Computed values

Formula & System & Functional & Remark & E$_{onset}$ (O K-edge, σ = 0.25 Mb) [eV] & Spectral centroid E$_{c}$ of the oxygen K-edge absorption in the range 528 to 548 eV [eV] & O K-edge XANES peak energy (peak 1 of 3) [eV] & E$_{peak}$ (O K-edge XAS, 2nd of 3 peaks) [eV] & hν at O K-edge XAS peak 3 of 3 [eV] \\
\hline
amorphous InGaZnO4 & O atom (of a hydroxyl; neighbours In at 2.14 Å (which has 6 O), Zn at 2.21 Å (6 O); H at 0.981 Å; 0.98 Å from the defect) at interstitial H (charge +1; as a hydroxyl; nearest metals Zn at 2.5 Å, Zn at 2.5 Å, In at 2.6 Å, In at 2.8 Å and In at 3.1 Å), 1 eV broadening, energy scale calibrated to ZnO's measured peak & r2SCAN with a full core hole & such values missed their lab check; a learned potential made the glass; includes a lasting rearrangement of the glass & 532.36 & 538.97 & 533.5 & 535.8 & 538.4 \\